1. YGeS (I4/mmm), (100) surface plane, 3.7 Å film: PBEsol surface formation energy 0.94 J/m2
2. InZnAu₄Sr (I-4m2), (100) surface plane, 10.6 Å film: PBEsol workfunction 4.60 eV
3. ZnLu₂O₄ (C2/m), substitutional zirconium on the lutetium site (site 2 of 2), 1 in 8: PBEsol substitution energy 0.91 eV
4. Föppl-structure lithium peroxide, substitutional beryllium on the lithium site (site 2 of 2), 1 in 16: PBEsol substitution energy -1.03 eV